First-principles data

According to PBEsol, NaPS₂ (Cc) has an energy of formation of -0.62 eV per atom.
According to MACE-MPA-0 (machine-learned potential), InTlRb₂Br₄ (P2/m) (remark: without LO-TO splitting) has a top optical phonon of 86 cm⁻¹.
At the optPBE-vdW level, Cd₅Y (F4̄3m) shows a volume of 24.3 Å³ per atom.
At the MS2 level, PdRuAl₂ (Fm3̄m) (at the lattice parameters of Hf₂RuPd) shows a density of states within about 0.2 eV of the Fermi level of 0.497 states/eV per atom.
According to GW (G0W0@r2SCAN), Au₂KPSe₄ (I222) (P = 1.5 GPa) has a theoretical smallest direct gap of 1.830 eV.
At the HSE06+D3 level, PtHgCl₆ (C2/m) (uniaxially strained by +3% along [001]) shows a theoretical smallest direct gap of 2.598 eV, an energy relative to the unstrained cell of 1.598 meV/atom and a uniaxial stress, positive in tension of 0.660 GPa.
At the HSE06+D3 level, 3R-ZIS (under biaxial strain of +0.5% in the (0001) plane) shows a theoretical smallest direct gap of 1.249 eV. Experiment gives unstrained ZnIn2S4 (R3m) a band gap of 2.86 eV (300 K, direct, allowed, optical).
According to LDA, Ti3Ta6MoW2 (Immm) has a density of states within about 0.4 eV of the Fermi level of 1.176 states/eV per atom.
At the HSE06 level, Fe3Ni3Sb2As (P-6) (remark: not the ground state; doubtful: the cell and its end members may not have kept one structure) shows an energy of mixing from FeNiAs and FeNiSb in the P-62m structure of -11.36 meV/atom.
At the PBEsol level, NaGaIn2Br6 (R-3) shows a theoretical band gap of 1.36 eV.
At the rVV10 level, CoFeS₂ (P4̄m2) (at the lattice parameters of MnCoS₂) (remark: without LO-TO splitting) shows a top optical phonon of 376 cm⁻¹.
According to PBEsol, Al₂Ga₄N₃P₃ (C222) has a bulk modulus of 120 GPa.
At the r2SCAN level, NiPtV₆ (Pm3̄) shows a density of states within about 0.2 eV of the Fermi level of 1.298 states/eV per atom.
At the r2SCAN level, Mg₂Si₂PSbAs₂ (C2) (+3% equibiaxial strain in (001), other strain components zero) (remark: doubtful) shows a static permittivity of 12.0.
According to CHGNet 0.3.0+D3(BJ) (machine-learned potential), Ga₃In₃Sb₂P₄ (Cm) (+1.6% equibiaxial strain in (001), other strain components zero) has an energy relative to the unstrained cell of 4.823 meV/atom and a mean in-plane stress, positive in tension of 1.804 GPa.
According to HSE06, TiLa₂CaO₆ (R3) has a theoretical band gap of 5.20 eV.
According to r2SCAN0, Pt₃KCsSe₄ (Fmm2) has a volume of 28.5 Å³ per atom.
At the r2SCAN level, TlLi₂NaI₄ (Cmmm) shows an energy of formation of -1.30 eV per atom.
At the HSE06 level, SiSn (P6₃mc) (under biaxial strain of -1% in the (0001) plane) shows a lowest optical phonon at the zone centre (negative if imaginary) of 38.13 cm⁻¹.
According to HSEsol, SnCu₂GeO₆ (Pmm2) (remark: not the ground state) has a net moment of 0.20 μB per atom.
According to PET-OMat-S (machine-learned potential), NbRhCo4 (F-43m) has a bulk modulus of 196 GPa.
According to PBEsol, TiNbMoRu (F-43m) has a bulk modulus of 229 GPa.
According to PBEsol, Co₃Ta (Pmmn) has an energy of formation of -0.21 eV per atom.
At the HSE06 level, Pt₂CaP₄ (I4/mmm) shows a theoretical band gap of 0.00 eV.